DFT-LDA run on hexagonal close-packed Rh, (10-11) facet, d_slab = 10.4 Å finished: vacuum work function = 5.5 eV [experimental value: Rh (phase not stated): work function = 4.8 eV (value at 0 K, vacuum thermionic emission)]
DFT (PBEsol) run on Cu2As (P4/nmm), (100) surface, 7.5 Å film finished: vacuum work function = 4.9 eV